With Boltzmann equation in r²SCAN+U, we obtain for W3Hg2O8 (space group P63mc) a proportion of κ_lat due to intermode phonon tunnelling at 300 K (Boltzmann transport, r²SCAN+U) of 14.57 %, a r2SCAN+U anisotropy ratio (max/min) of the lattice thermal conductivity at 300 K of 1.29, a lowest directional κL at 300 K (r²SCAN+U) of 1.77 W/mK, a mean phonon Γ/ω (r2SCAN+U, 300 K) of 2.3 % and a κl,avg (300 K, phonon BTE, r2SCAN+U) of 2.11 W/mK.